DFT results

formula; space group; theory; transport spin polarisation Pt (negative for minority spin) [%]; lowest intraband plasma frequency over all polarization directions [eV]; intraband plasma frequency maximised over crystal directions [eV]; electron mean free path–resistivity product λρ_0 [10⁻¹⁶ Ω m²]; resistivity times electron mean free path along the axis where the product is smallest [10⁻¹⁶ Ω m²]; ρλ along the worst axis [10⁻¹⁶ Ω m²]
PtSmSi; I41md; DFT (r2SCAN); 0.0; 3.62; 4.02; 15.3; 13.8; 19.6